Calculated properties

monoclinic HfO2 (P2_1/c), point defect Ru_i, net spin 2 μB at charge +4 and 1 μB at charge +3 | HSE06 (remark: an unsure charge correction; such values missed their lab check) | relaxation energy (charge +4, from the geometry of charge +3) 0.91 eV | Huang Rhys factor (charge +4, from the geometry of charge +3) 22 | effective phonon energy (charge +4, along the +4/+3 configuration coordinate) 33 meV | relaxation energy (charge +3, from the geometry of charge +4) 0.97 eV | Huang Rhys factor (charge +3, from the geometry of charge +4) 24 | effective phonon energy (charge +3, along the +4/+3 configuration coordinate) 34 meV